Computed values

At the r²SCAN+rVV10 level, Tl2SiP2 in Ibam shows a ρ of 6.64 g/cm^3, an E_compound − E_competing phases of 87 meV atom⁻¹, a cohesive energy Ec of 3.34 eV/atom and a D(EF) of 0.17 per eV per atom.